Calculated properties

Task: estimate the r2SCAN result for N incorporated on the O sublattice next to a missing O atom in ZnO (charge +1) (remark: such values missed their lab check, which had only other elements).
Answer: initial-state Zn 2p binding-energy shift from the perfect crystal (one atom 1.4 Å from the defect's centre) 1.14 eV, initial-state Zn 2p binding-energy shift from the perfect crystal (one atom 2.1 Å from the defect's centre) 0.13 eV, initial-state Zn 2p binding-energy shift from the perfect crystal (mean over 2 atoms 2.9 Å from the defect's centre) 1.54 eV, initial-state Zn 2p binding-energy shift from the perfect crystal (mean over 2 atoms 3.1 Å from the defect's centre) 0.08 eV, initial-state Zn 2p binding-energy shift from the perfect crystal (one atom 3.9 Å from the defect's centre) 1.38 eV and initial-state Zn 2p binding-energy shift from the perfect crystal (one atom 4.6 Å from the defect's centre) 0.14 eV